[r²SCAN+rVV10 shifted to the HSE06 gap] Cu3SeI [P1, no. 1]: calculated absorption onset energy minus bandgap = 0.03 eV, absorption threshold for vertical transitions at α = 10 μm⁻¹ = 2.93 eV, optical absorption coefficient for vertical transitions at a wavelength of 589 nm = 4.4 per μm, ideal PCE at 0.5 μm absorber thickness (direct transitions only) = 30.7 %
[r²SCAN+rVV10 shifted to the HSE06 gap] La3BiTe3 [R-3, no. 148]: calculated absorption onset energy minus bandgap = 0.09 eV, absorption threshold for vertical transitions at α = 10 μm⁻¹ = 1.38 eV, optical absorption coefficient for vertical transitions at a wavelength of 589 nm = 16 per μm, ideal PCE at 0.5 μm absorber thickness (direct transitions only) = 25.9 %
[r²SCAN+rVV10 shifted to the HSE06 gap] Na2AgPSe4 [I-4, no. 82]: calculated absorption onset energy minus bandgap = 0.25 eV, absorption threshold for vertical transitions at α = 10 μm⁻¹ = 2.91 eV, optical absorption coefficient for vertical transitions at a wavelength of 589 nm = 1.1 per μm, ideal PCE at 0.5 μm absorber thickness (direct transitions only) = 18.4 %
[r²SCAN shifted to the HSE06 gap] SrBiGaO5 [C2/c]: calculated absorption onset energy minus bandgap = 0.35 eV, absorption threshold for vertical transitions at α = 10 μm⁻¹ = 3.33 eV, optical absorption coefficient for vertical transitions at a wavelength of 589 nm = 0.00 per μm, ideal PCE at 0.5 μm absorber thickness (direct transitions only) = 5.3 %
[r²SCAN+rVV10 shifted to the HSE06 gap] Fr2Pd3Te4 [Fmmm, no. 69]: calculated absorption onset energy minus bandgap = 0.32 eV, absorption threshold for vertical transitions at α = 10 μm⁻¹ = 1.95 eV, optical absorption coefficient for vertical transitions at a wavelength of 589 nm = 24 per μm, ideal PCE at 0.5 μm absorber thickness (direct transitions only) = 22.9 %
[r²SCAN shifted to the HSE06 gap] Li2RhCl6 [P21/c, no. 14]: calculated absorption onset energy minus bandgap = 0.00 eV, absorption threshold for vertical transitions at α = 10 μm⁻¹ = 1.62 eV, optical absorption coefficient for vertical transitions at a wavelength of 589 nm = 11 per μm, ideal PCE at 0.5 μm absorber thickness (direct transitions only) = 32.0 %
[r²SCAN shifted to the HSE06 gap] Ag3PS3 [C2/c, no. 15]: calculated absorption onset energy minus bandgap = 0.37 eV, absorption threshold for vertical transitions at α = 10 μm⁻¹ = 3.11 eV, optical absorption coefficient for vertical transitions at a wavelength of 589 nm = 0.00 per μm, ideal PCE at 0.5 μm absorber thickness (direct transitions only) = 6.5 %
[r²SCAN+rVV10 shifted to the HSE06 gap] Na2MnHf2Te6 [C2/m]: calculated absorption onset energy minus bandgap = 0.27 eV, absorption threshold for vertical transitions at α = 10 μm⁻¹ = 1.61 eV, optical absorption coefficient for vertical transitions at a wavelength of 589 nm = 22 per μm, ideal PCE at 0.5 μm absorber thickness (direct transitions only) = 25.2 %
[r²SCAN shifted to the HSE06 gap+SOC] CsRb2AlBi2 [Ibam, no. 72]: calculated absorption onset energy minus bandgap = 0.02 eV, absorption threshold for vertical transitions at α = 10 μm⁻¹ = 1.36 eV, optical absorption coefficient for vertical transitions at a wavelength of 589 nm = 22 per μm, ideal PCE at 0.5 μm absorber thickness (direct transitions only) = 9.0 %
[r²SCAN shifted to the HSE06 gap] CuAlSeS [I212121, no. 24]: calculated absorption onset energy minus bandgap = 0.15 eV, absorption threshold for vertical transitions at α = 10 μm⁻¹ = 3.84 eV, optical absorption coefficient for vertical transitions at a wavelength of 589 nm = 0.00 per μm, ideal PCE at 0.5 μm absorber thickness (direct transitions only) = 7.3 %
[r²SCAN shifted to the HSE06 gap] CmPN2 [C2/c, no. 15]: calculated absorption onset energy minus bandgap = 0.75 eV, absorption threshold for vertical transitions at α = 10 μm⁻¹ = 2.91 eV, optical absorption coefficient for vertical transitions at a wavelength of 589 nm = 0.00 per μm, ideal PCE at 0.5 μm absorber thickness (direct transitions only) = 7.0 %
[r²SCAN+rVV10 shifted to the HSE06 gap] Rb3Y2US6 [C2/m]: calculated absorption onset energy minus bandgap = 0.05 eV, absorption threshold for vertical transitions at α = 10 μm⁻¹ = 1.53 eV, optical absorption coefficient for vertical transitions at a wavelength of 589 nm = 2.3 per μm, ideal PCE at 0.5 μm absorber thickness (direct transitions only) = 27.9 %
[r²SCAN shifted to the HSE06 gap+SOC] RbBiSnBr6 [P312]: calculated absorption onset energy minus bandgap = 0.22 eV, absorption threshold for vertical transitions at α = 10 μm⁻¹ = 3.28 eV, optical absorption coefficient for vertical transitions at a wavelength of 589 nm = 0.00 per μm, ideal PCE at 0.5 μm absorber thickness (direct transitions only) = 8.7 %
[r²SCAN+rVV10 shifted to the HSE06 gap] Rb3Ce2PuSe6 [C2/m, no. 12]: calculated absorption onset energy minus bandgap = 0.34 eV, absorption threshold for vertical transitions at α = 10 μm⁻¹ = 4.57 eV, optical absorption coefficient for vertical transitions at a wavelength of 589 nm = 0.00 per μm, ideal PCE at 0.5 μm absorber thickness (direct transitions only) = 3.2 %
[r²SCAN+rVV10 shifted to the HSE06 gap] PbO [Imm2, no. 44]: calculated absorption onset energy minus bandgap = 0.45 eV, absorption threshold for vertical transitions at α = 10 μm⁻¹ = 2.63 eV, optical absorption coefficient for vertical transitions at a wavelength of 589 nm = 0.00 per μm, ideal PCE at 0.5 μm absorber thickness (direct transitions only) = 12.7 %
[r²SCAN+U shifted to the HSE06 gap] Ce5C2Br9 [Pnma]: calculated absorption onset energy minus bandgap = 0.09 eV, absorption threshold for vertical transitions at α = 10 μm⁻¹ = 2.87 eV, optical absorption coefficient for vertical transitions at a wavelength of 589 nm = 0.00 per μm, ideal PCE at 0.5 μm absorber thickness (direct transitions only) = 8.2 %
[r²SCAN+rVV10 shifted to the HSE06 gap] Ra3Sb2S8 [P-3m1, no. 164]: calculated absorption onset energy minus bandgap = 0.23 eV, absorption threshold for vertical transitions at α = 10 μm⁻¹ = 3.90 eV, optical absorption coefficient for vertical transitions at a wavelength of 589 nm = 0.00 per μm, ideal PCE at 0.5 μm absorber thickness (direct transitions only) = 8.0 %
[r²SCAN shifted to the HSE06 gap+SOC] BiCdSe2I [C2/m, no. 12]: calculated absorption onset energy minus bandgap = 0.11 eV, absorption threshold for vertical transitions at α = 10 μm⁻¹ = 2.06 eV, optical absorption coefficient for vertical transitions at a wavelength of 589 nm = 12 per μm, ideal PCE at 0.5 μm absorber thickness (direct transitions only) = 26.9 %
[r²SCAN+rVV10 shifted to the HSE06 gap] Na4SmTm3Te8 [R-3m, no. 166] (remark: 4f levels left out): calculated absorption onset energy minus bandgap = 1.06 eV, absorption threshold for vertical transitions at α = 10 μm⁻¹ = 2.95 eV, optical absorption coefficient for vertical transitions at a wavelength of 589 nm = 0.15 per μm, ideal PCE at 0.5 μm absorber thickness (direct transitions only) = 8.1 %
[r²SCAN+rVV10 shifted to the HSE06 gap] MnSe5 [P2/m, no. 10]: calculated absorption onset energy minus bandgap = 0.37 eV, absorption threshold for vertical transitions at α = 10 μm⁻¹ = 1.07 eV, optical absorption coefficient for vertical transitions at a wavelength of 589 nm = 59 per μm, ideal PCE at 0.5 μm absorber thickness (direct transitions only) = 9.9 %
[r²SCAN shifted to the HSE06 gap] Ba2HoCu3O6 [P4/mmm, no. 123] (remark: 4f levels left out): calculated absorption onset energy minus bandgap = 0.66 eV, absorption threshold for vertical transitions at α = 10 μm⁻¹ = 3.71 eV, optical absorption coefficient for vertical transitions at a wavelength of 589 nm = 0.00 per μm, ideal PCE at 0.5 μm absorber thickness (direct transitions only) = 2.6 %
[r²SCAN shifted to the HSE06 gap] La2CuPtO6 [P21/c, no. 14]: calculated absorption onset energy minus bandgap = 0.05 eV, absorption threshold for vertical transitions at α = 10 μm⁻¹ = 2.33 eV, optical absorption coefficient for vertical transitions at a wavelength of 589 nm = 0.00 per μm, ideal PCE at 0.5 μm absorber thickness (direct transitions only) = 17.5 %
[r²SCAN shifted to the HSE06 gap] Mg3PN [R-3c, no. 167]: calculated absorption onset energy minus bandgap = 0.13 eV, absorption threshold for vertical transitions at α = 10 μm⁻¹ = 3.22 eV, optical absorption coefficient for vertical transitions at a wavelength of 589 nm = 0.00 per μm, ideal PCE at 0.5 μm absorber thickness (direct transitions only) = 12.0 %
[r²SCAN+rVV10 shifted to the HSE06 gap] Sc3AlTe6 [Cmc21]: calculated absorption onset energy minus bandgap = 0.25 eV, absorption threshold for vertical transitions at α = 10 μm⁻¹ = 2.20 eV, optical absorption coefficient for vertical transitions at a wavelength of 589 nm = 8.1 per μm, ideal PCE at 0.5 μm absorber thickness (direct transitions only) = 26.0 %